Computed values

## Sn₃Ge₂Sb₂Te₈ (No. 164)
r2SCAN+rVV10 results
net moment: 0.00 μB/atom

## BaRuH₈ (No. 119)
DFT (r2SCAN) results
net moment: 0.00 μB/atom

## KBiHfS₄ (No. 8)
r2SCAN+rVV10 results
net moment: 0.00 μB/atom

## LiCrS2 (Pnnm)
r2SCAN+rVV10 results
net moment: 0.00 μB/atom

## SrCaSn (F-43m)
DFT (r2SCAN) results
net moment: 0.00 μB/atom

## KCaF₃ (No. 161)
r2SCAN+rVV10 results
net moment: 0.00 μB/atom

## Dy₃Pt₈Sb₄ (No. 215)
DFT (PBE) results
remark: 4f moments left out
net moment: 0.00 μB/atom

## Ti₄Ta₂Tc₃ (No. 107)
DFT (r2SCAN) results
net moment: 0.00 μB/atom